reactant complex of the gas-phase reaction Al(CH3CH(CH3)O)(CH3)2 + cyclo[OSiH2OSiH2] → Al(OSiH2OSiH2CH3)(CH3CH(CH3)O)(CH3), singlet; second reactant: a molecular model of a siloxane ring of two Si; surface modeled: silica by ωB97X-D3(BJ) → Si–C distance (bond formed in the reaction) 3.64 Å, Mayer bond order of the Si–C bond formed in the reaction 0.00
intermediate in the aqueous oxidation of the Si-C bond of SiF3-CH3 (a cluster model of a low-k organosilicate) by H2SO5, 3 further explicit waters, etchant at 1 mol/L, its parts already together, multistep oxidation; at this point: adduct by B3LYP-D4/C-PCM → interatomic distance r(Si-C) for the bond to the departing group 1.853 Å, new-bond length d(Si–O) 1.733 Å, bond angle between the newly attached and departing groups 123 deg
intermediate in the aqueous cleavage of the Si-C bond of SiF-CH2 at a corner of the cage Si4(CH2)6, whose other corners bear H (a cluster model of SiC) by HF, 3 further explicit waters, etchant at 1 mol/L, associative path; at this point: adduct by B3LYP-D4/C-PCM → interatomic distance r(Si-C) for the bond to the departing group 1.977 Å
product complex of the gas-phase ligand exchange Si(CH3)3(N(CH3)2) + Zn(C2H5)2 → Si(CH2CH3)(CH3)2(N(CH3)2) + Zn(C2H5)(CH3), S = 0 by ωB97X-D3(BJ) → r_Si–C (bond cleaved in the reaction) 4.37 Å, Mayer bond order of the Si–C bond broken in the reaction 0.00, r_Zn–C (bond cleaved in the reaction) 3.16 Å, Mayer bond order of the Zn–C bond broken in the reaction 0.04, Si–C distance (bond formed in the reaction) 1.87 Å, Mayer bond order of the Si–C bond formed in the reaction 1.10
the first transition state in the aqueous cleavage of the Si-C bond of Si(OH)3-CH(SiH3)2 (a cluster model of SiC or SiCO) by HF2⁻, 3 further explicit waters, etchant at 1 mol/L, associative path; at this point: Si-F forms by B3LYP-D4/C-PCM → interatomic distance r(Si-C) for the bond to the departing group 1.867 Å, imaginary-mode frequency νi (magnitude) 118 cm^-1, length of the partially formed Si-F bond 2.229 Å, entering group–reaction centre–leaving group angle 83 deg
first transition state in the aqueous cleavage of the Si-C bond of Si(OH)3-CH2SiH3 (a cluster model of SiC or SiCO) by acid hydrolysis with H3O⁺, 4 further explicit waters, etchant at 1 mol/L, direct path with no adduct; at this point: H transfer by B3LYP-D4/C-PCM → interatomic distance r(Si-C) for the bond to the departing group 1.930 Å, imaginary-mode frequency νi (magnitude) 1188 cm^-1
gaseous SiMe3(NSi2H6), NSi2H6: disilylamido by PBE0-D3(BJ) → Si-C bond length (central atom to ligand) 1.870 Å, Si-N bond length (central atom to ligand) 1.755 Å, IAO charge on the central Si 1.29 e, Bader charge of the central Si atom 2.93 e
gaseous SiMe3I, name: iodotrimethylsilane by ωB97X-D3(BJ) → center–ligand internuclear distance R(Si–C) 1.862 Å, distance between the silicon and iodine atoms 2.450 Å, ∠C–Si–C 112 deg, bond angle ∠(C–Si–I) 107 deg
second transition state in the aqueous cleavage of the Si-C bond of Si(OH)2F-CH3 (a cluster model of a low-k organosilicate) by HF, 3 further explicit waters, etchant at 1 mol/L, associative path; at this point: Si-C breaks and 2 H transfers by B3LYP-D4/C-PCM → interatomic distance r(Si-C) for the bond to the departing group 2.050 Å, imaginary-mode frequency νi (magnitude) 1262 cm^-1
formation of CH3SiCl(CH3)SiCl2CH3 from SiCl(CH3)3 and SiCl2 via gas-phase insertion by ωB97X-D3(BJ) → reacting Si-C bond length in reactant 1 1.86 Å, first-reactant Mayer bond order for the Si–C bond that undergoes reaction 1.15, q_Hirshfeld(Si) in the first reactant 0.39 e
third transition state in the aqueous cleavage of the Si-C bond of SiF3-CH3 (a cluster model of a low-k organosilicate) by water, 4 further explicit waters, in pure water, associative path; at this point: Si-C breaks and H transfer by B3LYP-D4/C-PCM → interatomic distance r(Si-C) for the bond to the departing group 2.054 Å, imaginary-mode frequency νi (magnitude) 1132 cm^-1
gaseous Si(tBu)F2, name: (tert-butyl)difluorosilicon by ωB97X-D3(BJ) → center–ligand internuclear distance R(Si–C) 1.895 Å, center–ligand internuclear distance R(Si–F) 1.607 Å, bond angle ∠(C–Si–F) 108 deg, ∠F–Si–F 106 deg
transition state of the gas-phase reaction Hf(CH3)2Cp2 + SiCl(OSiH3)3 → Hf(CH3)Cp2Cl + Si(CH3)(OSiH3)3, singlet path; second reactant: a molecular model of a chloride; surface modeled: silica by ωB97X-D3(BJ) → r_Si–C (forming bond) 2.03 Å, Mayer bond order between the bond-forming Si and C atoms 0.78
transition state of the gas-phase reaction Al(CH3CH(CH3)O)(CH3)2 + Si(NH2)4 → Al(CH3CH(CH3)O)(CH3)(NH2) + Si(CH3)(NH2)3, singlet path; second reactant: a molecular model of an amino group; surface modeled: silicon nitride by ωB97X-D3(BJ) (remark: another of the model's groups binds in the highest saddle, which may lie too low) → r_Si–C (forming bond) 2.53 Å, Mayer bond order between the bond-forming Si and C atoms 0.34
transition state of the gas-phase reaction Al(CH3CH(CH3)O)(CH3)2 + SiH(NH2)3 → AlH(CH3CH(CH3)O)(CH3) + Si(CH3)(NH2)3, singlet path; second reactant: a molecular model of a hydride on nitride; surface modeled: silicon nitride by ωB97X-D3(BJ) (remark: another of the model's groups binds in the highest saddle, which may lie too low) → r_Si–C (forming bond) 1.97 Å, Mayer bond order between the bond-forming Si and C atoms 0.93
gaseous SiMe(NC4H8), name: methyl(pyrrolidino)silicon by ωB97X-D3(BJ) → center–ligand internuclear distance R(Si–C) 1.904 Å, distance between the silicon and nitrogen atoms 1.709 Å, bond angle ∠(C–Si–N) 100 deg
second transition state in the aqueous oxidation of the Si-C bond of Si(OH)3-CH3 (a cluster model of a low-k organosilicate) by H2O2 with F⁻, 3 further explicit waters, etchant at 1 mol/L, its parts already together, multistep oxidation; at this point: C-O forms, Si-C breaks, O-O breaks and H transfer by B3LYP-D4/C-PCM → interatomic distance r(Si-C) for the bond to the departing group 2.072 Å, imaginary-mode frequency νi (magnitude) 597 cm^-1
first transition state in the aqueous cleavage of the Si-C bond of Si(CH2SiH3)(OH)2-CH2SiH3 (a cluster model of SiC or SiCO) by acid hydrolysis with H3O⁺, 3 further explicit waters, etchant at 1 mol/L, direct path with no adduct; at this point: H transfer by B3LYP-D4/C-PCM → interatomic distance r(Si-C) for the bond to the departing group 1.955 Å, imaginary-mode frequency νi (magnitude) 1274 cm^-1
first transition state in the aqueous cleavage of the Si-C bond of Si(CH2SiH3)2F-CH2SiH3 (a cluster model of SiC or SiCO) by OH⁻, 3 further explicit waters, etchant at 1 mol/L, associative path; at this point: Si-O forms by B3LYP-D4/C-PCM → interatomic distance r(Si-C) for the bond to the departing group 1.869 Å, imaginary-mode frequency νi (magnitude) 95 cm^-1, length of the partially formed Si-O bond 2.835 Å, entering group–reaction centre–leaving group angle 80 deg
the reactant complex of the gas-phase reaction Al(CH3CH(CH3)O)(CH3)2 + cyclo[CH2SiH2CH2SiH2] → Al(CH2SiH2CH2SiH2CH3)(CH3CH(CH3)O)(CH3), singlet; second reactant: a molecular model of a carbosilane ring of two Si; surface modeled: a low-k organosilicate by ωB97X-D3(BJ) → Si–C distance (bond formed in the reaction) 3.92 Å, Mayer bond order of the Si–C bond formed in the reaction 0.00
second intermediate in the aqueous cleavage of the Si-C bond of Si(OSiH3)3-CH3 (a cluster model of a low-k organosilicate) by NH2O⁻, 3 further explicit waters, etchant at 1 mol/L, associative path; at this point: adduct by B3LYP-D4/C-PCM → interatomic distance r(Si-C) for the bond to the departing group 1.926 Å
intermediate in the aqueous cleavage of the Si-C bond of Si(OH)3-CH=CH2 (a cluster model of a low-k film, as made or after a plasma) by HF2⁻, 3 further explicit waters, etchant at 1 mol/L, associative path; at this point: adduct by B3LYP-D4/C-PCM → interatomic distance r(Si-C) for the bond to the departing group 1.872 Å, new-bond length d(Si–F) 1.782 Å, bond angle between the newly attached and departing groups 90 deg
the gas-phase ligand exchange SiH3N(CH3)2 + Zn(C2H5)2 → SiH2(CH2CH3)(N(CH3)2) + ZnH(C2H5) by ωB97X-D3(BJ) → Si-C bond length in the first product (bond formed by the reaction) 1.87 Å, Mayer bond index for the Si-C bond formed in the first product 1.07, charge on Si in the first product from Hirshfeld population analysis 0.35 e, interatomic distance R(Zn-H) of the newly created bond in the second product 1.54 Å, second-product Mayer bond order for the newly created Zn–H bond 0.94, q_Hirshfeld(Zn) in product 2 0.41 e
the intermediate in the aqueous cleavage of the Si-C bond of Si(OH)3-CH2Cl (a cluster model of a low-k film, as made or after a plasma) by HF, 3 further explicit waters, etchant at 1 mol/L, associative path; at this point: adduct by B3LYP-D4/C-PCM → interatomic distance r(Si-C) for the bond to the departing group 1.906 Å, new-bond length d(Si–F) 1.757 Å, bond angle between the newly attached and departing groups 86 deg
first transition state in the aqueous cleavage of the Si-C bond of Si(OH)3-CH3 (a cluster model of a low-k organosilicate) by HF2⁻, 3 further explicit waters, etchant at 1 mol/L, associative path; at this point: Si-F forms by B3LYP-D4/C-PCM → interatomic distance r(Si-C) for the bond to the departing group 1.857 Å, imaginary-mode frequency νi (magnitude) 175 cm^-1, length of the partially formed Si-F bond 2.267 Å, entering group–reaction centre–leaving group angle 83 deg
gaseous Si(vinyl)2⁺, doublet, cation of: divinylsilicon by ωB97X-D3(BJ) → center–ligand internuclear distance R(Si–C) 1.807 Å, ∠C–Si–C 123 deg
second intermediate in the aqueous cleavage of the Si-C bond of SiF3-CH3 (a cluster model of a low-k organosilicate) by OH⁻, 4 further explicit waters, etchant at 1 mol/L, associative path; at this point: adduct by B3LYP-D4/C-PCM → interatomic distance r(Si-C) for the bond to the departing group 1.904 Å
the transition state of the gas-phase protolysis Si(CH3)3(N(CH3)2) + CH3OH → Si(CH3)2(N(CH3)2)(OCH3) + CH4, singlet path by ωB97X-D3(BJ) → Si-C distance (breaking bond) 2.30 Å, Mayer bond order of the breaking Si–C bond 0.62, H-O distance (breaking bond) 1.11 Å, Mayer bond order of the breaking H–O bond 0.55, r_Si–O (forming bond) 1.97 Å, Mayer bond order between the bond-forming Si and O atoms 0.54
first intermediate of Si–C bond scission in Si(NH2)3-CH2SiH3 (SiCN cluster model) by aqueous HF2⁻, 3 further explicit waters, etchant at 1 mol/L, associative path; at this point: adduct by B3LYP-D4/C-PCM → interatomic distance r(Si-C) for the bond to the departing group 1.889 Å, new-bond length d(Si–F) 1.733 Å, bond angle between the newly attached and departing groups 94 deg
second transition state in the aqueous cleavage of the Si-C bond of Si(CH2SiH3)(OH)2-CH2SiH3 (a cluster model of SiC or SiCO) by HF, 3 further explicit waters, etchant at 1 mol/L, dissociative path; at this point: 2 H transfers by B3LYP-D4/C-PCM → interatomic distance r(Si-C) for the bond to the departing group 3.892 Å, imaginary-mode frequency νi (magnitude) 762 cm^-1
the third transition state in the aqueous cleavage of the Si-C bond of SiF3-CH3 (a cluster model of a low-k organosilicate) by F⁻, 4 further explicit waters, etchant at 1 mol/L, associative path; at this point: Si-C breaks and H transfer by B3LYP-D4/C-PCM → interatomic distance r(Si-C) for the bond to the departing group 2.156 Å, imaginary-mode frequency νi (magnitude) 1517 cm^-1
intermediate in the aqueous cleavage of the Si-C bond of Si(OH)3-CH2SiH3 (a cluster model of SiC or SiCO) by HF2⁻, 2 further explicit waters, etchant at 1 mol/L, associative path; at this point: adduct by B3LYP-D4/C-PCM → interatomic distance r(Si-C) for the bond to the departing group 1.876 Å, new-bond length d(Si–F) 1.750 Å, bond angle between the newly attached and departing groups 93 deg